Calculated properties

Compound & Space group & System & Theory & Remark & Direct multiphonon capture cross-section at 300 K (electron capture at charge +4) [cm²] \\
\hline
monoclinic HfO2 & P21/c & C on O's site, on the O site with 3 Hf neighbours at a mean 2.08 Å, net spin 0 μB at charge +4 and 1 μB at charge +3, in a metastable form at charge +4 & HISS + one-dimensional multiphonon theory with HSE06 coupling & it has rearranged away from the named sites; from an extrapolated curve; other routes probably dominate; such values missed their lab check badly, and real capture can be far faster & 1.6e-22 \\